When wz-Al0.67Sc0.33N with O impurities on 6.25% of anion lattice sites, compensated by vacancies on 2.08% of cation lattice sites (zero external stress, single Al31Sc16N45O3 SQS cell, concerted ferroelectric switching via layered hexagonal geometry) is calculated with r2SCAN meta-GGA (remark: not checked against measurements), the switching barrier is 101.7 meV per formula unit and the energy of the reversed state relative to the start, with the dopants left in place is 8.6 meV per formula unit.

We ran HSE06 on r²SCAN+rVV10 geometries on polar orthorhombic (Pca21) Hf0.5Zr0.5O2 with Ba on 3.12% of the cation sites and compensating vacancies on 1.56% of the O sites (stress-free, one quasi-random Zr16Hf15BaO63 cell, uniform polarization reversal with oxygen crossing the cation planes, through Pbcm) (remark: not checked against measurements) and found that its switching barrier is 170.8 meV per formula unit.

We ran RPA@r²SCAN on r²SCAN+rVV10 geometries on orthorhombic Pca2₁ HfO2 ((001) film at -1% in-plane biaxial strain, single-domain switching, polar and nonpolar (spacer) layers trading places) (remark: not checked against measurements) and found that its switching barrier is 86.6 meV per formula unit.

We ran r2SCAN meta-GGA on wurtzite AlN with Lu on 8.33% of the cation sites ((0001) film at +3% biaxial strain, one quasi-random Al44Lu4N48 cell, lowest unconstrained path found for polarization reversal in 48 formula units) (remark: not checked against measurements) and found that its switching barrier is 63.9 meV per formula unit.

When Sr-doped polar orthorhombic HfO2 (Pca2₁) with Sr on 3.12% of cation sites and charge-compensating vacancies on 1.56% of O sites (+2% biaxially strained (111) film, disorder represented by a single Hf31SrO63 SQS, concerted polarization flip via Pbcm as the oxygens pass between cations from one side of their plane to the other) is calculated with DFT (PBEsol) (remark: not checked against measurements), the switching barrier is 165.5 meV per formula unit, the energy of the reversed state relative to the start, with the dopants left in place is -0.9 meV per formula unit and the spontaneous polarization (half the charge switched along c) is 69.4 μC/cm².

When B-doped wurtzite GaN with B on 8.33% of cation sites ((0001) thin film, 0% epitaxial strain, one Ga44B4N48 SQS supercell, lowest unconstrained path found for ferroelectric switching of 48 f.u.) is calculated with DFT (PBEsol) (remark: not checked against measurements), the switching barrier is 110.6 meV per formula unit.

When Hf0.5Zr0.5O2:(In,Nb) in the polar Pca2₁ phase, on 12.5% and 12.5% of cation sites respectively (zero stress, single Hf12Zr12In4Nb4O64 SQS, lowest-energy unconstrained switching path found, 32 f.u. reversed) is calculated with DFT (PBEsol) (remark: not checked against measurements), the switching barrier is 39.9 meV per formula unit.

When polar orthorhombic HfO2 (space group Pca2_1) with 6.25% of the cations replaced by Nb and 3.12% of the anions replaced by N (zero stress, single Hf30Nb2O62N2 SQS, lowest-energy unconstrained switching path found, 32 f.u. reversed) is calculated with HSE06 on r²SCAN+rVV10 geometries (remark: not checked against measurements), the switching barrier is 72.6 meV per formula unit.

When Sc-doped wurtzite GaN with Sc on 8.33% of cation sites (zero external stress, single Ga44Sc4N48 SQS cell, concerted ferroelectric switching via layered hexagonal geometry) is calculated with HSE06 on r²SCAN+rVV10 geometries (remark: not checked against measurements), the switching barrier is 413.8 meV per formula unit.

We ran DFT (PBEsol) on polar orthorhombic (Pca21) ZrO2 with Sc on 6.25% of the cation sites and compensating vacancies on 1.56% of the O sites ((111) film at +2% biaxial strain, one quasi-random Zr30Sc2O63 cell, uniform polarization reversal through the tetragonal structure) (remark: not checked against measurements) and found that its switching barrier is 25.0 meV per formula unit, its energy of the reversed state relative to the start, with the dopants left in place is 7.3 meV per formula unit and its spontaneous polarization (half the charge switched along c) is 44.7 μC/cm².

We ran r²SCAN+rVV10 on La-doped wurtzite Al0.75Sc0.25N with La on 16.7% of cation sites ((0001) layer under equibiaxial strain of +3%, one Al28Sc12La8N48 special quasi-random cell, domain-wall-free polarity inversion through the h-BN-like layered structure) (remark: not checked against measurements) and found that its switching barrier is 184.5 meV per formula unit, its energy of the reversed state relative to the start, with the dopants left in place is 0.1 meV per formula unit and its spontaneous polarization (half the charge switched along c) is 87.4 μC/cm².

When wurtzite-type GaN with calcium substituted on 16.7% and zirconium on 16.7% of the cation sites (zero external stress, single Ga32Ca8Zr8N48 SQS cell, concerted ferroelectric switching via layered hexagonal geometry) is calculated with DFT-LDA (remark: not checked against measurements), the switching barrier is 213.8 meV per formula unit, the energy of the reversed state relative to the start, with the dopants left in place is -4.2 meV per formula unit and the spontaneous polarization (half the charge switched along c) is 114.7 μC/cm².